According to r2SCAN+D3(BJ)-ATM, a neutral oxygen vacancy defect (Vac_O) (site 2 of 2) in BiYMg2O6 in R3 (supercell size: 40 atoms, reference: pure elements) has a formation energy E_f of 3.47 eV.
At the LDA level, an ultrathin sheet of InSbS4 in P2/m (2 ML) shows a valence band maximum below the vacuum level of 6.47 eV.
At the r2SCAN level, a neutral zirconium vacancy defect (Vac_Zr) (8-fold site) in Zn2AgZr3 in P4/mmm (supercell size: 24 atoms, reference: pure elements) shows a formation energy E_f of 1.98 eV.
According to PBEsol, Be3Ba3AsP2H3 in R3 has an average volume per atom of 17.2 Å³ per atom.